DFT results

crystal	system	functional	remark	result
one In atom inserted into a silicon-rich a-SiN:H network containing 13% hydrogen	q = +1, cell-to-cell mean	DD-PBE0 on r2SCAN geometries	not checked against measurements; the glass is a bond-switching model; an electronic state is unsure; a lower path may be missing	barrier to migrate 10 Å from its lowest site 3.34 eV
isolated system of one neutral krypton atom and one neutral bismuth atom	most stable electronic state found, E = 0 for the dissociated atoms	scalar-relativistic r2SCAN	not checked against measurements; lacks spin-orbit coupling, which matters here	interaction energy (1.8 Å apart) 15.12 eV; interaction energy (2 Å apart) 7.819 eV; interaction energy (2.2 Å apart) 4.271 eV; interaction energy (2.4 Å apart) 2.595 eV; interaction energy (2.6 Å apart) 1.769 eV; interaction energy (2.8 Å apart) 0.981 eV
a-SiO2 (4.1 OH/nm²)	inhibitor layer of 3-hexyne (bound by hexyne + H* → C6H11*), surface cell area 1.45 nm²	r2SCAN+rVV10	this method missed its lab check on layers' densities and losses; one patch of a glass that a learned potential made; the slab has a lower form; this layer may not form	reaction energy per added molecule (from 0 to 0.7 per nm²) -1.68 eV; reaction energy per added molecule (from 0.7 to 1.4 per nm²) -1.50 eV; reaction energy per added molecule (from 1.4 to 2.1 per nm²) -1.55 eV; reaction energy per added molecule (from 2.1 to 2.8 per nm²) -1.41 eV; reaction energy per added molecule (from 2.8 to 3.4 per nm²) -1.17 eV; reaction energy per added molecule (from 3.4 to 4.1 per nm²) -0.42 eV
polar orthorhombic (Pca21) HfO2 with Gd on 3.12% of the cation sites and Ta on 3.12% of the cation sites	fully relaxed, single Hf30GdTaO64 SQS	PBEsol	not checked against measurements	lattice constant a 5.235 Å; lattice constant b 5.026 Å; lattice constant c 5.050 Å
CaTiO3 (perovskite) with vacancy concentrations of 1/8 V_Ca and 1/8 V_O per formula unit	most stable configuration found, fully relaxed, P1 symmetry, pseudocubic a ≤ b ≤ c	PBEsol	not checked against measurements; functionals give different space groups; the cell is polar, so this may be a frozen ferroelectric's response; includes local shifts around the defects	ionic polarization from formal charges 18.6 μC/cm²
C dangling bond (backed by three Si, a C adatom on the hollow site) near the interface of SiO2 on the polar faces of 4H-SiC (model 4)	0.5 Å into the amorphous SiO2 from interface 1, the Si face, (0001), of 4H-SiC against SiO2, total charge 0, reaction: C• + H2 → C-H + H	r2SCAN	one path at one site in one model; the released atom ends up bonded, not free; the same calculation in HSE06 missed its lab check	forward barrier 0.43 eV; reverse barrier 2.66 eV; reaction energy (final less initial state) -2.23 eV
loss of one H atom from adsorbed SiHOH to the Mo(111) surface, leaving SiOH* and H*	-	RPBE//rev-vdW-DF2	-	activation barrier from the adsorbed reactant 0.13 eV
CH2CO_ads on rhodium (111)	-	rev-vdW-DF2	-	zero-point energy change on adsorption 0.07 eV; net Bader charge on the adsorbate -0.43 e; work function change on adsorption (one adsorbate per 1.01 nm²) -0.14 eV; highest harmonic wavenumber of the adsorbate 3058 cm-1
gas-phase DEA reaction BClBr + e⁻ → BBr + Cl⁻	-	ωB97M-V//ωB97X-D3(BJ)	not checked against measurements	thermochemical threshold energy at 0 K -0.10 eV
gaseous GeMe3(CH2tBu)⁺	doublet, cation of: trimethyl(neopentyl)germane	ωB97X-D3(BJ)	-	zero-point energy 7.069 eV
Cu on Ir(111)-supported pseudomorphic bilayer Ru (one adatom)	-	transition-state theory on RPBE with r2SCAN+rVV10's prefactor	not checked against measurements; the added element's arrangement is assumed; only a scale, as the barrier is under 3 kT	rate per path of hopping in the easiest direction (100 °C) 1.1e+11 s⁻¹; rate per path of hopping in the easiest direction (250 °C) 2.5e+11 s⁻¹; rate per path of hopping in the easiest direction (400 °C) 4.1e+11 s⁻¹
the reaction TiF4* + AlI2* → AlFI2* + TiF3* on Al-terminated γ-TiAl(110)	-	harmonic transition-state theory on rev-vdW-DF2	this method missed its lab check on barriers	log10 of the forward rate constant in s⁻¹ (200 °C, per site at unit coverages) 6.6; log10 of the forward rate constant in s⁻¹ (300 °C, per site at unit coverages) 7.8; log10 of the forward rate constant in s⁻¹ (400 °C, per site at unit coverages) 8.5; log10 of the backward rate constant in s⁻¹ (300 °C, per site at unit coverages) 12.1
(2×1)-reconstructed Ge(100) surface with each dimer atom capped by one H	Hf atom (in C9H24HfN3; bonded to 3 N, and to Ge of the surface) of the adsorbed product of the step Ge-H* + Hf(NEtMe)4 → Ge-Hf(NEtMe)3* + HNEtMe, surface coverage 0.78 nm⁻²	HSE06 ΔSCF on r2SCAN+rVV10 geometries	its lab check passed, but had no case like this; its calibration, in a metal, may not carry over; the product may have lower forms; less sure for a transition metal in a compound	core-level Hf 4f7/2 binding energy (from the vacuum level of the adsorbate-free surface, calibrated to one measured line) 19.91 eV
gadolinium-doped wurtzite GaN (41.7% of cation sites)	fully relaxed, single Ga28Gd20N48 SQS	LDA	not checked against measurements	electromechanical coupling kt² 10.0 %
gaseous VOBr3	name: tribromooxovanadium	ωB97M-V without VV10//ωB97X-D3(BJ)	-	dipole moment 0.61 D
InGaZnO4 with an amorphous structure	O atom (neighbours Zn at 1.97 Å (which has 2 O), Zn at 2.01 Å (4 O), In at 2.20 Å (6 O), In at 2.23 Å (6 O); 2.42 Å from the defect) at an O vacancy holding one H (charge -1; as H on metal; the missing O was bonded to 1 Ga and 2 Zn; nearest metals Ga at 1.7 Å, Zn at 1.9 Å, Zn at 2.1 Å, Ga at 3.2 Å and Ga at 3.6 Å)	r2SCAN ΔSCF	not checked against measurements; a learned potential made the glass; it may ionize in a larger cell; metals trap two of the electrons, and in HSE06 such forms are almost never as stable as charge +1; without the cell's charged background, about 0.2 eV higher per unit of positive charge	core-level O 1s binding-energy shift (relative to its element's mean in the defect-free film) -0.30 eV